DFT results

Formula	Symmetry	System	Method	Remark	Result
amorphous HfO2 with 6.7 F per nm²	-	reaction Hf(CH3)2* + 2 F* → Hf vacancy + HfF2(CH3)2(g) at a top Hf atom (originally bonded to 5 F and 1 O), 1.19 nm² cell	RPBE//r2SCAN+rVV10	not checked against measurements; a state may be metastable; one patch of a glass that a learned potential made; the surface is metastable, as it has a lower form	desorption energy (E<sub>des</sub>) of the etch product 0.96 eV
the reaction SiH2OH* → SiH2* + OH* on W(110)	-	-	harmonic transition-state theory on RPBE//rev-vdW-DF2	-	log10(k<sub>f</sub>/s⁻¹) at 200 °C 3.5; log10(k<sub>f</sub>/s⁻¹) at 300 °C 5.0; log10(k<sub>f</sub>/s⁻¹) at 400 °C 6.1; log₁₀(k_−1/s⁻¹), reverse step, per site with θ = 1 for each reacting adsorbate, T = 300 °C 5.4
glassy InGaZnO<sub>4</sub>	-	O atom (bonded to 3 Ga; 3.52 Å from the defect) at an O vacancy holding one H (charge -1; as H on metal; the missing O was bonded to 2 Ga and 1 Zn; nearest metals Zn at 1.6 Å, Ga at 1.8 Å, Ga at 1.9 Å, Zn at 3.2 Å and In at 3.3 Å)	DFT-r2SCAN	not checked against measurements; a learned potential made the glass; it may ionize in a larger cell; metals trap two of the electrons, and in HSE06 such forms are almost never as stable as charge +1; without the cell's charged background, about 0.2 eV higher per unit of positive charge; with the core hole its sign may differ	initial-state O 1s core-level binding energy shift relative to the O average in the defect-free film 0.42 eV; initial-state O 1s core-level binding energy shift relative to the same atom in the defect-free structure -0.04 eV
gas-phase ion-pair formation e⁻ + GeCl3(SMe) → GeCl3⁻ + SMe⁺ + e⁻	-	-	ωB97M-V//ωB97X-D3(BJ)	not checked against measurements	0 K thermochemical threshold energy 8.34 eV
Si(100)-(2×1) with every dimer capped by one OH and one H, the OH groups aligned on one side of the row	-	O atom (in C5H2F6O2; bonded to H and C; accepting an H bond from O, donating an H bond to O) of reacted hexafluoroacetylacetone (enol) (inserted into a surface Si-Si bond), adsorbate coverage of 0.85 per nm²	PBEsol ΔSCF on r2SCAN+rVV10 geometries	not checked against measurements; other products may be lower	core-level O 1s binding-energy shift (relative to O bonded to H and C in gaseous Hhfac) -2.16 eV
bare ruthenium(0001)	-	reaction [S]* + HfCp(NMe2)3 → NMe2* + [S]Hf(C5H5)(NMe2)2* (HfCp(NMe2)3 = (cyclopentadienyl)tris(dimethylamido)hafnium) at a full inhibitor layer of benzenethiol (bound by PhSH → C6H5* + S* + ½ H2; 1.9 per nm²), 1.57 nm² surface unit cell	rev-vdW-DF2//r2SCAN+rVV10	not checked against measurements	ΔE<sub>rxn</sub> (separated reactants → adsorbed products) 0.15 eV; overall energy change of reaction from isolated reactants to isolated products 4.03 eV
amorphous SiO2 with 4.1 OH per nm²	-	etch step (*O)3Si(OH) + HF(g) + HF(g) → (*O)2SiF(OH) + *OH + HF(g) (HF breaking the Si-O back bond, with a second HF as the proton's relay), at a site where one Si atom starts bonded to O at 1.59, O at 1.61, O at 1.64, O at 1.65 Å, 1.45 nm² cell	ωB97M-V//r2SCAN+rVV10	not checked against measurements; a better way to the gas may need less; one patch of a glass that a learned potential made; one site of one small amorphous model; the surface is metastable, as it has a lower form	energy to desorb the gaseous product 0.31 eV
β-Si<sub>3</sub>N<sub>4</sub>(0001) with surface densities of 6.0 nm⁻² for NH<sub>2</sub> and 6.0 nm⁻² for NH	-	band of the N-H stretch of hydrogen-bonded NH2 bonded to Hf and Si (one mode per cell) at the reacting site after the step N-H* + Hf(OMe)4 → N-Hf(OMe)3* + MeOH, 1.5 nm² supercell	DFT-PBEsol	such values missed their lab check in r2SCAN+rVV10; the product may have lower forms	harmonic vibrational frequency 3163 cm-1
the gas-phase dissociative electron attachment e⁻ + GeCl4(NMe3) → GeCl3(NMe3) + Cl⁻	-	-	PBE0-D3(BJ)//ωB97X-D3(BJ)	not checked against measurements	0 K thermochemical threshold energy -0.36 eV
isolated neutral O–Cs atom pair	-	most stable electronic state found, plus sign indicates excess positive charge on the Cs side	scalar-relativistic r2SCAN	-	dipole moment at R = 1.1 Å 0.90 D; dipole moment at R = 1.2 Å 0.92 D; dipole moment at R = 1.3 Å 1.22 D; dipole moment at R = 1.4 Å 1.69 D; dipole moment at R = 1.5 Å 2.27 D; dipole moment at R = 1.6 Å 2.90 D
ZrO<sub>2</sub>(-111) (monoclinic, fluorinated surface, 18.0 F/nm²)	-	ligand transfer F* + Sn(acac)2 → acac* + SnF(acac), which hands acac to a top Zr atom (originally bonded to 5 F and 3 O), surface unit cell of 1.33 nm²	r2SCAN+rVV10	the starting site has a lower form; the surface is metastable, as it has a lower form	change in zero-point energy on adsorption, before reaction 0 eV; zero-point correction to ΔE<sub>r</sub>, non-interacting reactants to non-interacting products 0.00 eV
cubic Al	Fm-3m	1/2⟨110⟩{001} edge dislocation, Burgers vector 1/2⟨110⟩, line along ⟨110⟩, glide plane (001), core structure: compact, dipole array with cores 42 Å apart	RPBE on PBEsol geometries	not checked against measurements	E<sub>core</sub> + E<sub>el</sub> per unit length of dislocation 0.698 eV/Å
isolated O⁰–O⁰ atom pair	-	lowest-lying state found, central collision (b = 0), energy in the centre-of-mass frame	scalar-relativistic Hartree-Fock	not checked against measurements	apsis of the collision at 3000 eV 0.1376 Å
P42/nmc tetragonal ZrO<sub>2</sub>, Lu on 6.25% of cation sites, compensating O vacancies on 1.56% of O sites	-	zero stress, one Zr<sub>30</sub>Lu<sub>2</sub>O<sub>63</sub> special quasirandom structure (SQS)	r2SCAN+rVV10	-	crystal volume per cation-sublattice site 33.58 Å³
rutile SnO2	P42/mnm	Rh on Sn's site, charge -1	DFT-r2SCAN	-	q<sub>Bader</sub>(O) averaged over 2 atoms 2.0 Å from the defect center -1.18 e; q<sub>Bader</sub>(O) averaged over 4 atoms 2.1 Å from the defect center -1.19 e; q<sub>Bader</sub>(Sn) averaged over 2 atoms 3.2 Å from the defect center 2.56 e; q<sub>Bader</sub>(O) averaged over 4 atoms 3.6 Å from the defect center -1.29 e; q<sub>Bader</sub>(Sn) averaged over 3 atoms 3.7 Å from the defect center 2.56 e
the reaction Al(CH3)* → Al* + CH3* on Mo(110)	-	-	optB88-vdW//rev-vdW-DF2	the same calculation in rev-vdW-DF2 missed its lab check; the saddle is mainly another motion than the bond's breaking	barrier height from the adsorbed reactant to the transition state 0.72 eV